First-principles data

Calculations on ordered W0.75Mo0.25SeTe (space group Cm, No. 8) ((100) biaxial strain, ε = +0.8%) with PBE+D3(BJ) yield an a of 27.15 angstrom, a b-axis length of 3.408 angstrom, a unit-cell edge length c of 5.898 angstrom, a mass density of 9.178 g/cc, a nearest-neighbor distance averaged over all atoms of 2.600 angstrom and a d_min(Mo–first shell) of 2.546 angstrom.
Calculations on HfZr3O8 (space group I-42m) (+1% uniaxial strain along [001]) with PBE yield an a of 5.106 angstrom, a unit-cell edge length c of 10.64 angstrom, a mass density of 6.944 g/cc, a nearest-neighbor distance averaged over all atoms of 2.068 angstrom, a d_min(Hf–first shell) of 2.058 angstrom and a distance from Hf to its farthest first-shell neighbor of 2.058 angstrom.
Calculations on Ga3PAs2 (space group Cc, No. 9) ((010) biaxial strain, ε = +2.25%) with r2SCAN yield an a of 7.002 angstrom, a b-axis length of 11.74 angstrom, a unit-cell edge length c of 7.000 angstrom, a mass density of 4.773 g/cc, a nearest-neighbor distance averaged over all atoms of 2.414 angstrom and a d_min(P–first shell) of 2.383 angstrom.
When C (Fd-3m) is measured, a = 3.567 Å (diamond, 298 K, natural specimen, X-ray diffraction) and the density is 3.52 g/cm³ (diamond, natural). Calculations on carbon (space group Fd-3m, No. 227) with r2SCAN yield an a of 3.560 angstrom, a mass density of 3.536 g/cc, a nearest-neighbor distance averaged over all atoms of 1.542 angstrom, a d_min(C–first shell) of 1.542 angstrom and a distance from C to its farthest first-shell neighbor of 1.542 angstrom.